DFT results

Q: What does DFT (r2SCAN) give for the (112) surface plane of cobalt aluminum germanide Co6AlGe [P4/mmm]?
A: The surface energy is 1.96 J/m².